DFT results

Compound & Case & Theory & Remark & Result \\
\hline
glassy 75SiO$_2$·15Y$_2$O$_3$·10Al$_2$O$_3$ & - & r2SCAN meta-GGA & a learned potential made the glass & energy of formation per atom -3.148 eV atom⁻¹ \\
glassy Ge$_{23}$Sb$_{29}$Se$_{24}$S$_{24}$ & - & r²SCAN+rVV10 & a learned potential made the glass; its conductivities tend to be high & Cahill–Pohl κ$_{min}$ at 300 K 0.32 W m-1 K-1; κ$_{min}$ (Cahill-Pohl, high-T limit) 0.32 W m-1 K-1; longitudinal elastic wave speed 2.58 km s⁻¹; transverse sound velocity 1.40 km s⁻¹ \\
glassy Si$_{43}$Se$_{57}$ & - & r²SCAN+rVV10 & a learned potential made the glass & density ρ 3.215 g/cm^3; Young's modulus (Y) 21.668 GPa; average CN 2.867; average nearest-neighbor bond length 2.309 Å; ΔE$_{form}$ -0.301 eV atom⁻¹ \\
glassy Al$_{25}$Hf$_{12.5}$O$_{62.5}$ & phosphorus replacing oxygen, arithmetic mean over sites & r2SCAN meta-GGA & the same calculation in HSE06 failed its lab check; a learned potential made the glass & transition level ε(0/1+) measured from the VBM 2.49 eV; transition level ε(1−/0) measured from the VBM 2.22 eV; transition level ε(1−/1+) measured from the VBM 2.35 eV \\